Calculated properties

Calculations on V$_{7}$Ir [I4/mmm] with r2SCAN+rVV10 yield a V/N of 13 A^3/atom.
Calculations on Ni$_{6}$CuAu [P2/m] with r²SCAN yield a spin polarization P close to the Fermi level of -64.43 % and a maximum local spin moment of 0.694 μB.